formula  system  method  remark  relative enthalpy at 298 K (vs. separated reactants) [kJ/mol]
the product complex of the gas-phase ligand exchange Cu(acac)2 + AlH(CH3)2 → CuH(acac) + Al(acac)(CH3)2  doublet; acac: acetylacetonate  PBE0-D3(BJ)//ωB97X-D3(BJ)  not checked against measurements  -159.6
intermediate of the gas-phase ligand exchange TaF5 + Al(N(CH3)2)3 → Ta(N(CH3)2)F4 + Al(N(CH3)2)2F  singlet spin state, old bonds retained alongside the new  ωB97M-V//ωB97X-D3(BJ)  not checked against measurements  -192.7
post-reactive complex in the gas-phase abstraction reaction of TiBr4 with SiCl3 to give TiBr3 and SiBrCl3  calculated as a doublet  ωB97M-V//ωB97X-D3(BJ)  not checked against measurements  -143.9
intermediate of the gas-phase silylation RuCp2 + SiH4 → Ru(SiH3)Cp + CpH  singlet spin state, its reacting bonds limited to the old ruthenium–carbon and the new ruthenium–silicon  ωB97M-V//ωB97X-D3(BJ)  not checked against measurements  111.9
reactant complex of the gas-phase protolysis MoOCl4 + HN(CH3)2 → MoO(N(CH3)2)Cl3 + HCl  singlet state  r2SCAN-D4//ωB97X-D3(BJ)  not checked against measurements  -88.9
product adduct in the gas-phase ligand-exchange reaction of MoO2Cl2 with SiH(CH3)3 to give MoH(O)2Cl and SiCl(CH3)3  singlet state  ωB97M-V//ωB97X-D3(BJ)  not checked against measurements  -18.6
intermediate of the gas-phase ligand exchange Co(acac)2 + AlH3 → CoH(acac) + AlH2(acac)  quartet, with both the old and the new bonds; acac: acetylacetonate  PBE0-D3(BJ)//ωB97X-D3(BJ)  not checked against measurements  -133.5
intermediate of the gas-phase ligand exchange Ir(acac)(CO)2 + BH3 → IrH(CO)2 + BH2OC(CH3)(CHC(CH3)(O))  singlet, with both the old and the new bonds; acac: acetylacetonate  ωB97M-V//ωB97X-D3(BJ)  not checked against measurements  -56.5
the product complex of the gas-phase ligand exchange Mo(N(CH3)2)4 + BH3 → MoH(N(CH3)2)3 + BH2N(CH3)2  singlet  PBE0-D3(BJ)//ωB97X-D3(BJ) (ωB97X-V for some structures)  not checked against measurements  -154.7
initial complex of PtF6 with AlH(CH3)2 on the gas-phase ligand-exchange pathway to PtHF5 + Al(CH3)2F  triplet state  PW6B95-D3(BJ)//ωB97X-D3(BJ)  not checked against measurements; strong spin-orbit coupling is left out  -506.3
intermediate of the gas-phase ligand exchange Ir(MeCp)(chd) + AlH3 → IrH(chd) + AlH2(MeCp)  singlet, with both the old and the new bonds; chd: 1,3-cyclohexadiene  r2SCAN-D4//ωB97X-D3(BJ)  not checked against measurements  -107.2
initial complex formed between RhCl3 and SiH4 in the gas phase before the oxidative-addition step that yields RhH(SiH3)Cl3  singlet state  PW6B95-D3(BJ)//ωB97X-D3(BJ)  not checked against measurements; a ground state's spin is unsure  -52.2
entrance-channel complex of the gas-phase Si(OCH3)3(CH2CH2CH3) + Si(O)(OSiH3)3 → Si(OCH2)(OCH3)2(CH2CH2CH3) + Si(OH)(OSiH3)3 reaction  doublet; second reactant: a molecular model of a non-bridging oxygen, which is an Si-O radical; surface modeled: silica  PBE0-D3(BJ)//ωB97X-D3(BJ)  not checked against measurements  -46.6
product adduct in the gas-phase ligand-exchange reaction of AlH(CH3)2 with SiH2I2 to give Al(CH3)2I and SiH3I  singlet state  PBE0-D3(BJ)//ωB97X-D3(BJ)  not checked against measurements  -120.4
reactant complex of the gas-phase oxidative addition Ru(dmbd)(CO)2 + H2O → RuH(dmbd)(OH)(CO)2  singlet; dmbd: 2,3-dimethylbutadiene  PW6B95-D3(BJ)//ωB97X-D3(BJ)  not checked against measurements  -48.6
the product complex of the gas-phase ligand exchange NbF5 + SiH2Cl2 → NbClF4 + SiH2ClF  singlet  r2SCAN-D4//ωB97X-D3(BJ)  not checked against measurements  -43.6
intermediate species in the vapor-phase ligand exchange of NbBr5 with AlCl3 producing NbBr4Cl and AlBrCl2  singlet spin state, old bonds retained alongside the new  r2SCAN-D4//ωB97X-D3(BJ)  not checked against measurements  -86.6
entrance-channel complex of the gas-phase MoO2Br2 + SiF(OSiH3)3 → MoO2BrF + SiBr(OSiH3)3 reaction  singlet; second reactant: a molecular model of a fluoride; surface modeled: silica  PW6B95-D3(BJ)//ωB97X-D3(BJ)  not checked against measurements  -39.6
the product complex of the gas-phase protolysis WF6 + H2O2 → W(OOH)F5 + HF  singlet  ωB97M-V//ωB97X-D3(BJ)  not checked against measurements  -15.2
product adduct in the gas-phase ligand-exchange reaction of NbF5 with AlI3 to give NbF4I and AlFI2  singlet state  ωB97M-V//ωB97X-D3(BJ)  not checked against measurements  -118.5
gas-phase H + MoBr4 abstraction product complex before dissociation into MoBr3 and HBr  quartet PES  r2SCAN-D4//ωB97X-D3(BJ)  not checked against measurements  -77.0
product complex of the gas-phase reaction Ru(C2H5)Cp(CO)2 + Si(O)(OSiH3)3 → Ru(C2H4)Cp(CO)2 + Si(OH)(OSiH3)3  doublet; second reactant: a molecular model of a non-bridging oxygen, which is an Si-O radical; surface modeled: silica  ωB97M-V//ωB97X-D3(BJ)  not checked against measurements  -155.2
product complex of the gas-phase ligand exchange Cu(acac)2 + SiH2Cl2 → Cu(acac)Cl + SiH2ClOC(CH3)(CHC(CH3)(O))  doublet; acac: acetylacetonate  r2SCAN-D4//ωB97X-D3(BJ)  not checked against measurements  -24.3
the reactant complex of the gas-phase insertion MoOCl4 + SiH2 → MoO(SiH2Cl)Cl3  singlet  r2SCAN-D4//ωB97X-D3(BJ)  not checked against measurements  -113.8
product adduct in the gas-phase ligand-exchange reaction of MoO2Br2 with AlH(CH3)2 to give MoH(O)2Br and Al(CH3)2Br  singlet state  r2SCAN-D4//ωB97X-D3(BJ)  not checked against measurements  -151.3
an intermediate of the gas-phase ligand exchange SnCl2 + BH3 → SnHCl + BH2Cl  singlet, with both the old and the new bonds  PW6B95-D3(BJ)//ωB97X-D3(BJ)  not checked against measurements  -83.2
the reactant complex of the gas-phase reaction Si(CH3)2(N(CH3)2)2 + SiH3OH → Si(CH3)2(OSiH3)(N(CH3)2) + HN(CH3)2  singlet; second reactant: a molecular model of a lone silanol, in its smallest model; surface modeled: silica  r2SCAN-D4//ωB97X-D3(BJ)  not checked against measurements  -39.3
product adduct in the gas-phase ligand-exchange reaction of MoO2F2 with AlCl3 to give MoO2ClF and AlCl2F  singlet state  r2SCAN-D4//ωB97X-D3(BJ)  not checked against measurements  -137.9
the product complex of the gas-phase silylation RhCl(CO)2 + Si2H6 → Rh(SiH3)(CO)2 + SiH3Cl  singlet  ωB97M-V//ωB97X-D3(BJ)  not checked against measurements  -145.0
the reactant complex of the gas-phase protolysis Cu(iPr-amd) + HI → CuI + HiPr-amd  singlet; HiPr-amd: N,N'-diisopropylacetamidine, iPr-amd: N,N'-diisopropylacetamidinate  PW6B95-D3(BJ)//ωB97X-D3(BJ)  not checked against measurements  -96.5
the product complex of the gas-phase reaction Ru(C2H5)Cp(CO)2 + SiCl(OSiH3)3 → RuCpCl(CO)2 + Si(OSiH3)3(CH2CH3)  singlet; second reactant: a molecular model of a chloride; surface modeled: silica  PW6B95-D3(BJ)//ωB97X-D3(BJ)  not checked against measurements  -38.5
entrance-channel complex of the gas-phase MoOF4 + HCOOH → MoO(HCOO)F3 + HF protolysis  singlet state  PW6B95-D3(BJ)//ωB97X-D3(BJ)  not checked against measurements  -71.6